Calculated properties

compound	space group	case	theory	remark	result
Ir(111)-(2×2)-O (fcc hollow, 1/4 ML)	-	band of the bend of CH bonded to two C, Ir and Pt (mixed with the C-C stretch of CH bonded to two C and Pt; C-C stretch of CH2 bonded to C and Ir; the highest in wavenumber of 4 such; one mode per cell) at the reacting site after the step Pt(MeCp)Me3 → C9H15Pt* + H* (Pt(MeCp)Me3 dissociates at a C-H bond of the ring's methyl), A_cell = 1.0 nm²	r2SCAN+rVV10	the product may have lower forms	relative contribution of the named vibration to the band 35 %
hydroxylated α-Al2O3(0001), with 15.3 bridging OH per nm²	-	F atom (in a molecule with no bond to the surface; bonded to Cl) of intact adsorbed ClF3, coverage 0.73 per nm²	HSE06 ΔSCF on r2SCAN+rVV10 geometries	its lab check passed, but had no case like this; less sure, as electrons probably drifted into a level that the hole pulls down; a charge-transfer final state, so the main line may lie higher	BE(F 1s) relative to E_vac of the surface prior to adsorption (single-line experimental calibration) 689.74 eV
indium gallium zinc oxide	No. 10	nitrogen–nitrogen complex (N(O)–N(O)), Ga and Zn ordered in rows, charge -1, spin 1/2, on the O site with 2 Ga and 2 Zn at a mean 2.03 Å and the O site with 2 Ga and 2 Zn at a mean 2.03 Å, about C1 symmetry, nucleus: Ga with 4 O at 1.87 to 2.19 Å and 1 N at 1.91 Å, 1.91 Å from the atom with the most spin	DFT-HSE06	the isotropic part lacks core polarization	⁶⁹Ga A-tensor eigenvalue of least magnitude -125 MHz; ⁶⁹Ga A-tensor eigenvalue of intermediate magnitude -129 MHz; ⁶⁹Ga A-tensor eigenvalue of largest magnitude -131 MHz
amorphous SiO2 with 4.1 OH per nm²	-	Si atom (in a molecule with no bond to the surface; bonded to 2 C and 2 Cl) of intact adsorbed SiMe2Cl2, coverage 0.69 per nm²	r2SCAN ΔSCF on r2SCAN+rVV10 geometries	not checked against measurements; one small patch, and a learned potential made the glass; the surface is metastable, as it has a lower form	core-level Si 2p3/2 binding-energy shift (relative to Si bonded to 2 C and 2 Cl in gaseous SiMe2Cl2) -0.34 eV; initial-state part of the Si 2p3/2 shift (relative to Si bonded to 2 C and 2 Cl in gaseous SiMe2Cl2) 0.36 eV; final-state (screening) part of the Si 2p3/2 shift (relative to Si bonded to 2 C and 2 Cl in gaseous SiMe2Cl2) -0.70 eV
transition state of the gas-phase protolysis Co(EtCp)2 + HCl → Co(EtCp)Cl + EtCpH	-	doublet path, step 2 of 2; EtCpH: 1-ethylcyclopentadiene	ωB97X-D3(BJ)	-	H–C separation for the bond created by the reaction 1.11 Å; Mayer bond order for the hydrogen–carbon bond established in the course of the reaction 0.84
reaction Rh(Me-amd)(CO)2(g) → Rh(s) + CH3NC(CH3)NCH2(g) + 2 CO(g) + 1/2 H2(g)	-	Me-amd: N,N'-dimethylacetamidinate	ωB97M-V with measured sublimation enthalpies	this method missed its lab check	ΔH_rxn(298 K) 1.14 eV
diamond (carbon)	-	substitutional tungsten dopant (W(C)), defect charge -1, spin moment 1 μ_B, phonon-electron scattering not included	PBEsol (partly with r2SCAN force constants) + T-matrix and Boltzmann transport	the same calculation in r2SCAN missed its lab check on dopants that give free carriers; leaves out scattering by the defect's spin or reorientation; rough, as its electronic state depends on the k-points; rough, as its distortion may be an artifact of one k-point; the force constants are rough; sensitive to a small gap between the defect's levels	lattice heat conductivity for 1 × 10¹⁷ defects per cubic centimetre at 300 K 2280 W/(m·K); lattice component of the thermal conductivity at 300 K with 1 × 10¹⁸ defects per cm³ 2040 W/(m·K); lattice heat conductivity for 1 × 10¹⁹ defects per cubic centimeter at 300 K 1230 W/(m·K); lattice heat conductivity for 1 × 10²⁰ defects per cubic centimetre at 300 K 345 W/(m·K)
regular Hf-O bond near the interface of HfSiO4 on Si(001)	-	1.4 Å into the amorphous HfSiO4 from interface 1, the upper (001) face of Si against HfSiO4, total charge 0, reaction: Hf-O + H2O → Hf-OH + H-O	r2SCAN+rVV10 + transition-state theory with a kT/h prefactor	one path at one site in one model; the bonds that change differ from those named; not checked against measurements	order of magnitude, log10(k/s⁻¹), of the forward rate with zero-point vibrational energy correction at 125 °C -9.5; order of magnitude, log10(k/s⁻¹), of the forward rate with zero-point vibrational energy correction at 400 °C -0.1; log10 of the ZPE-corrected reverse rate constant in s⁻¹ at 125 °C 6.1; log10 of the ZPE-corrected reverse rate constant in s⁻¹ at 400 °C 9.1
ordered Hf0.5Zr0.5O2	No. 7	tungsten–aluminum complex (W(Hf)–Al(Hf)), ordered alloy, ground-state structure in each charge state	DFT-HSE06	the supercell may bias an open shell's anisotropy; not checked against measurements	lowest principal value of the defect elastic dipole, q = -1, Fermi energy at the valence-band maximum (expansion positive) -10.2 eV; middle eigenvalue of the elastic dipole tensor, charge state -1, E_F at the valence band maximum (positive for lattice expansion) -9.2 eV; largest eigenvalue of the defect force-dipole tensor at charge -1, with the Fermi level at the valence band edge (positive when the defect expands the lattice) -1.6 eV
aminated m-HfO2(001) (bridging NH2: 3.8 nm⁻², bridging OH: 3.8 nm⁻²)	-	band of the rock of NH2 bonded to two Hf (3 modes per cell) at the reacting site before the step N-H* + HfCl4 → N-HfCl3* + HCl, A_cell = 1.1 nm²	DFT-PBEsol	not checked against measurements	surface-normal component of the infrared intensity per cell 2.0 km/mol
(0001) surface of β-Si3N4 with NH2 and NH coverages of 6.0 and 6.0 nm⁻²	-	C atom (in a molecule with no bond to the surface; bonded to 3 H and C; one of 3 alike) of intact adsorbed (2,4-dimethylpentadienyl)(ethylcyclopentadienyl)ruthenium, coverage 0.67 × 10¹⁴ cm⁻²	HSE06 ΔSCF on r2SCAN+rVV10 geometries	its lab check passed, but had no case like this	BE(C 1s) relative to E_vac of the surface prior to adsorption (single-line experimental calibration) 289.81 eV
cleavage of iodine from surface-bound MoI3, with MoI2 and I both staying adsorbed, on Mo5Si3(110) terminated by silicon	-	-	RPBE//rev-vdW-DF2	close to its periodic image, so may depend on the cell's size; the barrier may be too low, as DFT didn't follow the whole path	activation energy from the adsorbed reactant 0.38 eV
amorphous In-Ga-Zn oxide (In:Ga:Zn = 4:2:3)	-	O atom (bonded to 3 In and 1 Zn; 2.97 Å from the defect) at an O vacancy with one H 3.7 Å away (charge -1; as H on metal; the missing O was bonded to 1 In, 1 Ga and 2 Zn; the metals nearest to the vacant site are Zn at 1.6 Å, In at 2.0 Å, In at 2.2 Å, Zn at 2.3 Å and Ga at 3.0 Å)	DFT-r2SCAN	such values missed their lab check; a learned potential made the glass; it may ionize in a larger cell; metals trap two of the electrons, and in HSE06 such forms are almost never as stable as charge +1	C_Q(¹⁷O) 2.86 MHz; quadrupole asymmetry parameter η 0.44
zinc-blende indium monophosphide	No. 216	phosphorus interstitial (P(i)), total spin moment of 1 μB in the 0 charge state and 0 μB in the -1 charge state	DFT-HSE06	such energies were too low in their lab check	vertical photoionization energy for electron emission from charge state -1 0.39 eV; classical (Franck-Condon) emission energy for radiative hole capture at charge -1 0.96 eV
amorphous In-Ga-O with In:Ga = 1:2	-	Ga atom (bonded to 4 O; 2.59 Å from the defect) at interstitial H (charge -1; as a hydroxyl; nearest metals Ga at 2.5 Å, Ga at 2.6 Å, In at 2.7 Å, In at 3.2 Å and Ga at 3.2 Å)	DFT-r2SCAN	not checked against measurements; a learned potential made the glass; metals trap two of the electrons, and in HSE06 such forms are almost never as stable as charge +1; without the cell's charged background, about 0.2 eV higher per unit of positive charge; with the core hole its sign may differ	Ga 1s binding energy shift in the initial-state approximation, relative to the Ga mean in the pristine film 0.43 eV; initial-state Ga 1s core-level binding energy shift relative to the same atom in the defect-free structure 0.03 eV
amorphous indium gallium zinc oxide with an atomic ratio of In:Ga:Zn = 1:1:4	-	O atom (neighbours Zn at 1.95 Å (which has 4 O), In at 2.12 Å (4 O), In at 2.15 Å (4 O), Zn at 2.26 Å (4 O); 2.56 Å from the defect) at an O vacancy (charge 0; the missing O was bonded to 1 In, 1 Ga and 2 Zn; nearest metals Ga at 1.6 Å, Zn at 1.7 Å, In at 2.1 Å, Zn at 2.6 Å and Ga at 3.3 Å)	LAK on r2SCAN geometries	such values missed their lab check; a learned potential made the glass	C_Q(¹⁷O) -2.65 MHz; quadrupole asymmetry parameter η 0.76
clean nickel (111) surface	-	ordered monolayer of the alkyne C12H5F17 (R-C≡CH → RCC* + ½ H2, R = 1H,1H,2H,2H-perfluorodecyl)	BEEF-vdW on rev-vdW-DF2 geometries	not checked against measurements; a small difference, which magnifies errors	differential reaction energy per molecule from 2.40 to 2.75 molecules/nm² (negative = favorable) -3.1 eV; differential reaction energy per molecule from 2.75 to 3.21 molecules/nm² (negative = favorable) -1.2 eV
gaseous TaMeCl2	-	name: dichloro(methyl)tantalum	binary-encounter-Bethe (BEB) theory on G0W0 levels//ωB97X-D3(BJ)	not checked against measurements; a ground state's spin is unsure	electron-impact TICS at 8 eV 0.0748 Å²; electron-impact TICS at 10 eV 0.497 Å²; electron-impact TICS at 12 eV 1.06 Å²; electron-impact TICS at 15 eV 3.19 Å²; electron-impact TICS at 20 eV 7.09 Å²; electron-impact TICS at 30 eV 11.9 Å²
amorphous Ga-Zn-O with Ga:Zn = 1:2	-	O atom (bonded to 1 Ga and 3 Zn; 3.94 Å from the defect) at an O vacancy holding one H (charge +1; as H on metal; the missing O was bonded to 1 Ga and 3 Zn; nearest metals Ga at 1.8 Å, Zn at 2.3 Å, Zn at 2.4 Å, Zn at 2.5 Å and Zn at 3.6 Å)	LAK on r2SCAN geometries	such values missed their lab check; a learned potential made the glass	C_Q(¹⁷O) -2.53 MHz
gaseous AlMe2(NMe2)	-	name: (dimethylamido)dimethylaluminium	G0W0@ωB97X-D3(BJ)//ωB97X-D3(BJ)	not checked against measurements	E_B of occupied level 14 (numbered from the HOMO, degenerate levels grouped) 27.2 eV
wurtzite zinc monoxide	No. 186	nitrogen–silver complex (N(O)–Ag(Zn)), ground-state configuration in each charge state	DFT-HSE06	not checked against measurements	lowest principal value of the defect elastic dipole, q = +2, Fermi energy at the valence-band maximum (expansion positive) 18.8 eV; middle eigenvalue of the elastic dipole tensor, charge state +2, E_F at the valence band maximum (positive for lattice expansion) 24.2 eV; largest eigenvalue of the defect force-dipole tensor at charge +2, with the Fermi level at the valence band edge (positive when the defect expands the lattice) 25.8 eV
O-covered Mo(110) (0.50 ML, threefold sites, 2×1)	-	N atom (in C3H8N; bonded to 2 C, and to 2 Mo of the surface) of reacted Zr(NEtMe)4 (split into C9H24N3Zr (on Mo and O) and C3H8N (on Mo)), coverage 0.55 × 10¹⁴ cm⁻²	RPBE ΔSCF on r2SCAN+rVV10 geometries	not checked against measurements; other products may be lower	core-level N 1s binding-energy shift (relative to N bonded to 2 C and Zr in gaseous Zr(NEtMe)4, after adding the adsorbate-free surface's work function) 0.50 eV
gaseous MgCl(NMe2)	-	name: chloro(dimethylamido)magnesium	binary-encounter-Bethe (BEB) theory on G0W0 levels//ωB97X-D3(BJ)	this method missed its lab check	peak electron-impact TICS 15.0 Å²
near-interface O interstitial in the o-Hf0.5Zr0.5O2(100)/a-SiO2 stack	-	1.6 Å into the orthorhombic Hf0.5Zr0.5O2 from interface 2, bonded to 2 Hf + 1 O + 1 Zr at charge +2, bonded to 1 Hf + 2 Zr at charge -2, Fermi level at the VBM of orthorhombic Hf0.5Zr0.5O2, against O2 molecules	DFT-HSE06	one site in one model; includes a wider rearrangement of the stack; the defect moves or rebonds away from this site; not checked against measurements	formation energy (q = -1) 3.81 eV; formation energy (q = -2) 5.23 eV
ordered Mg0.5Zn0.5Se	No. 115	substitutional platinum on the magnesium site (Pt(Mg)), chemically ordered alloy	r2SCAN+rVV10 with HSE06 band edges	such peaks were too low in GaN	emission maximum assuming radiative hole capture by a center of charge -1 1.18 eV
the reaction Cu(hfac)(cod)* → Cu(cyclo[CH2CH2CHCHCH2CHCHCH])(hfac)* + H* on Al-terminated θ-CuAl2(001) precovered with 1.6 CH3CH(CH2)CH3 per nm²	-	1.83 nm² cell, cod: 1,5-cyclooctadiene, hfac: hexafluoroacetylacetonate	harmonic transition-state theory on optB88-vdW//rev-vdW-DF2	the same calculation in rev-vdW-DF2 missed its lab check on clean surfaces' barriers; the surface itself rearranges; an adsorbed state may be short-lived; it may split as it lands; the layer has a lower arrangement that the search missed; may be too fast, as any rise to the separated fragments isn't counted	log10 of the forward rate constant in s⁻¹ at 200 °C -0.4; log10 of the forward rate constant in s⁻¹ at 300 °C 2.0; log10 of the forward rate constant in s⁻¹ at 400 °C 3.7
the reaction HCOOH* → COOH* + H* on Ru(0001) precovered with 1.9 (Cp) per nm²	-	1.59 nm² cell	harmonic transition-state theory on RPBE//rev-vdW-DF2	-	log10 of the forward rate constant in s⁻¹ at 200 °C 7.6; log10 of the forward rate constant in s⁻¹ at 300 °C 8.4; log10 of the forward rate constant in s⁻¹ at 400 °C 9.0; log10 k_b (s⁻¹ per site, unit coverages) at 300 °C 1.8
aqueous cleavage of the Si-N bond of Si(OSi(OH)3)(OH)2-NHSiH3 (a cluster model of nitride with silica on it) by H3PO4 with H3O⁺	-	3 more waters included explicitly, 1 mol dm⁻³ etchant with its components already associated, proceeds associatively	r2SCAN-D4/SMD//B3LYP-D4	this method missed its lab check; ωB97M-V's Si-N barriers are far below those from measured etch rates	largest free energy barrier at 25 °C measured from the reactants or any preceding minimum 19.2 kJ/mol; decadic logarithm of the Eyring–Polanyi rate per bond in s⁻¹ at 25 °C with the pre-formed etchant complex at 1 mol dm⁻³ 9.4
Si0.5Ge0.5(100)-(2×1), with one H on each dimer atom	-	band of the bend of GeH bonded to Ge and two Si (mixed with the bend of GeH bonded to three Si; 2 modes per cell) at the reacting site before the step Si-H* + MoO2Cl2 → Si-MoO2Cl* + HCl, 1.2 nm² cell	rev-vdW-DF2	not checked against measurements; one random arrangement of the alloy	surface-normal component of the infrared intensity per cell 0.1 km/mol
reaction cyclo[CH2CH2CH2CH2CH]* → cyclo[CH2CH2CH2CHCH]* + H* on Mo/N-terminated β-Mo2N(001)	-	-	harmonic transition-state theory on RPBE//rev-vdW-DF2	-	log10 of the forward rate constant in s⁻¹ at 200 °C 6.9; log10 of the forward rate constant in s⁻¹ at 300 °C 7.9; log10 of the forward rate constant in s⁻¹ at 400 °C 8.6; log10 k_b (s⁻¹ per site, unit coverages) at 300 °C 5.9
In_Si point defect near the HfO2/Si(001) interface	-	depth 3.0 Å in the Si, upper (001) face against HfO2, interface 1	TASK	one site in one model; one charge is only metastable; the same calculation in HSE06 missed its lab check	(+1/0) charge transition level above the Si VBM -0.05 eV
amorphous In-Zn-O with In:Zn = 2:1	-	O atom (bonded to 4 In at 2.08 to 2.32 Å), pristine, quenched model 4	DFT-r2SCAN	such values missed their lab check; a learned potential made the glass	C_Q(¹⁷O) 3.49 MHz; quadrupole asymmetry parameter η 0.47